DFT results

Q: What does r2SCAN+U and HSE06 give for MnNaRb2F6 (I4/mmm)?
A: The optical permittivity ε_opt is 2.15, the ionic part of the relative permittivity is 3.88, the n is 1.47, the birefringence magnitude is 0.033, the sub-gap reflectivity R is 0.036 and the αe is 9.94 Å³ per formula unit.

Q: What does r²SCAN give for Hf3CeO8 (P1)?
A: The optical permittivity ε_opt is 5.36, the ionic part of the relative permittivity is 22.7, the n is 2.31, the birefringence magnitude is 0.053, the sub-gap reflectivity R is 0.157 and the αe is 20.0 Å³ per formula unit.

Q: What does r2SCAN and r2SCAN+rVV10 give for příbramite (CuSbSe2) (Pnma)?
A: The optical permittivity ε_opt is 15.5, the ionic part of the relative permittivity is 15.0, the n is 3.94, the birefringence magnitude is 0.479, the sub-gap reflectivity R is 0.354 and the αe is 18.6 Å³ per formula unit.

Q: What does HSE give for In2Ag2GeS6 (Cc)?
A: The optical permittivity ε_opt is 5.61, the n is 2.37, the birefringence magnitude is 0.076, the sub-gap reflectivity R is 0.165 and the αe is 37.6 Å³ per formula unit.

Q: What does HSE give for Hf3O3N2 (Cmcm)?
A: The optical permittivity ε_opt is 4.67, the n is 2.16, the birefringence magnitude is 0.183, the sub-gap reflectivity R is 0.135 and the αe is 14.7 Å³ per formula unit.

Task: estimate the r2SCAN and r2SCAN+rVV10 result for Tl5Se2I (I4/mcm).
Answer: optical permittivity ε_opt 11.1, ionic part of the relative permittivity 22.5, n 3.34, birefringence magnitude 0.141, sub-gap reflectivity R 0.291 and αe 46.8 Å³ per formula unit

Q: What does r2SCAN+U and HSE06 give for AgVF5 (C2/c) (remark: has imaginary modes)?
A: The optical permittivity ε_opt is 2.63, the n is 1.62, the birefringence magnitude is 0.120, the sub-gap reflectivity R is 0.056, the αe is 8.63 Å³ per formula unit and the highest polar LO phonon frequency is 780 cm⁻¹.

Q: What does HSE give for KGdW2O8 (C2/c)?
A: The optical permittivity ε_opt is 3.86, the n is 1.96, the birefringence magnitude is 0.056, the sub-gap reflectivity R is 0.106 and the αe is 18.8 Å³ per formula unit.
In experiments on it, the refractive index is 2.02 (at 800 nm).

Task: estimate the r²SCAN result for Pd2BiLiO4 (P4/nmm).
Answer: optical permittivity ε_opt 8.43, ionic part of the relative permittivity 6.27, n 2.90, birefringence magnitude 0.248, sub-gap reflectivity R 0.238 and αe 17.7 Å³ per formula unit

Q: What does r²SCAN give for baddeleyite TiO2?
A: The optical permittivity ε_opt is 6.89, the ionic part of the relative permittivity is 19.4, the n is 2.63, the birefringence magnitude is 0.144, the sub-gap reflectivity R is 0.201 and the αe is 4.59 Å³ per formula unit.
Experiment gives TiO2 (anatase, I41/amd) a refractive index of 2.55 (in air). Experiment gives TiO2 (rutile, P42/mnm) an electronic permittivity of 7.37 (weighted mean over directions) and a size of the birefringence of 0.28 (single crystal, synthetic).

Task: estimate the r²SCAN result for orthorhombic perovskite CdKF3.
Answer: optical permittivity ε_opt 2.24, ionic part of the relative permittivity 5.99, n 1.50, birefringence magnitude 0.001, sub-gap reflectivity R 0.040 and αe 5.66 Å³ per formula unit
In experiments on it, the refractive index is 1.46 (at 589 nm).

Task: estimate the HSE result for CuBSe2 (Pna21).
Answer: optical permittivity ε_opt 7.64, n 2.76, birefringence magnitude 0.084, sub-gap reflectivity R 0.220 and αe 11.1 Å³ per formula unit